Computed values

[ωB97M-V//ωB97X-D3(BJ)] gas-phase reaction Sr(OH)2⁻ → Sr(OH)⁻ + OH (remark: not checked against measurements): dissociation energy at 0 K = 4.02 eV
[r2SCAN+rVV10] InCl3 adsorbed on a bare TiN(100) slab, intact molecule, surface coverage 0.86 nm^-2 (remark: partly dissociated, with a bond stretched by over 18%): shortest bond from adsorbate Cl to surface Ti = 2.45 Å, largest change in In-Cl bond length on adsorption = 0.518 Å
[DD-PBE0] interstitial Cl in amorphous Ga-Zn oxide (Ga:Zn = 1:2), at a site where it rests at charge -1 as a chloride ion, with Cl bonded to Zn at 2.23 Å, Zn at 2.55 Å, Zn at 2.76 Å, Zn at 2.85 Å, Fermi level at the conduction band minimum, against ½Cl2 (remark: a learned potential made the glass; not checked against measurements; one site in one model): formation energy (charge -1) = -0.99 eV
[transition-state theory on rev-vdW-DF2//r2SCAN+rVV10] clean Mo(110), reaction Hf(NMe2)4 → C8H23HfN4* + H* (by C-H scission; Hf(NMe2)4 = tetrakis(dimethylamido)hafnium) at a full inhibitor layer of bis(dimethylamino)dimethylsilane (bound by SiMe2(NMe2)2 → SiC6H17N2* + ½ H2; 2.0 per nm²), less one molecule per cell,, 1.54 nm² supercell, gas pressure 10 Pa (remark: not checked against measurements; an unconfirmed saddle; assumes that the H is carried off; the inhibitors move aside, over an unknown barrier; with estimated vibrations): log10 of the net rate per site in s⁻¹, ignoring competing reactions (150 °C) = 0.7, log10 of the net rate per site in s⁻¹, ignoring competing reactions (250 °C) = -0.6, log10 of the net rate per site in s⁻¹, ignoring competing reactions (350 °C) = -1.5
[r²SCAN] C1 Si1 (F-43m, No. 216), nitrogen on a carbon site at an antiphase domain boundary lying on (110), after a lateral shift from the ideal structure, charge state +1: distance from N to its nearest atom (on the site nearest the fault plane) = 1.652 Å, distance from N to its nearest atom (far from the fault) = 1.909 Å
[binary-encounter-Bethe (BEB) theory on Hartree-Fock orbitals with an ωB97M-V threshold] gaseous RhCl, name: rhodium monochloride (remark: not checked against measurements; Hartree-Fock's electronic state may differ from DFT's): total electron-impact ionization cross section at 70 eV = 9.35 Å², total electron-impact ionization cross section at 100 eV = 9.06 Å², total electron-impact ionization cross section at 200 eV = 7.24 Å², total electron-impact ionization cross section at 500 eV = 4.31 Å², total electron-impact ionization cross section at 1000 eV = 2.63 Å²
[r²SCAN] amorphous In-Ga-Zn oxide (In:Ga:Zn = 1:1:4), O atom (bonded to 1 Ga and 3 Zn at 1.86 to 2.36 Å), defect-free, quenched sample 4 (remark: such values missed their lab check; a learned potential made the glass): quadrupole coupling C_Q of ¹⁷O = 2.62 MHz, field-gradient asymmetry η = 0.81
[r²SCAN] amorphous Ga-Zn oxide (Ga:Zn = 2:1), O atom (bonded to 2 Ga and 1 Zn; 2.96 Å from the defect) at an O vacancy holding one H (charge -1; as H on metal; the missing O was bonded to 3 Ga; nearest metals Ga at 1.9 Å, Ga at 1.9 Å, Ga at 2.3 Å, Zn at 3.2 Å and Ga at 3.3 Å) (remark: such values missed their lab check; a learned potential made the glass; metals trap two of the electrons, and in HSE06 such forms are almost never as stable as charge +1): quadrupole coupling C_Q of ¹⁷O = 5.98 MHz, field-gradient asymmetry η = 0.62
[ωB97M-V//ωB97X-D3(BJ)] the gas-phase ligand exchange Zn(C2H5)2 + AlH3 → ZnH(C2H5) + AlH2(C2H5) (remark: not checked against measurements): reaction enthalpy at 298 K = -21.4 kJ/mol, Gibbs energy of reaction at 100 °C and 1 bar = -29.0 kJ/mol, Gibbs energy of reaction at 200 °C and 1 bar = -31.6 kJ/mol, Gibbs energy of reaction at 300 °C and 1 bar = -34.4 kJ/mol, Gibbs energy of reaction at 400 °C and 1 bar = -37.3 kJ/mol
[r2SCAN on r2SCAN+rVV10 geometries] gaseous bismuth trichloride (BiCl3), Bi atom (bonded to 3 Cl), in the isolated-molecule limit: Bader charge of Bi (ground state) = 1.55 e, Bader charge of Bi (with the core hole, counting its charge) = 1.83 e
[r2SCAN+rVV10] a shorted capacitor of wurtzite Al0.67Sc0.33N (0001) on Pt(111) and under Al(111), 8 cation planes thick, ordered alloy with zigzag chains of the rarer cation, fcc Pt and fcc Al strained to fit the film, abrupt single-domain model, polarized away from the top interface, planes counted from the interface that the polarization points away from (remark: not checked against measurements; an electrode reconstructed): out-of-plane polar cation-anion offset in cation plane 7 = 0.54 Å, out-of-plane polar cation-anion offset in cation plane 8 = 0.59 Å
[PBE0-D3(BJ)//ωB97X-D3(BJ)] reaction SiF2Cl(g) → SiF2(g) + Cl(g) (remark: not checked against measurements): bond dissociation energy at 0 K = 2.80 eV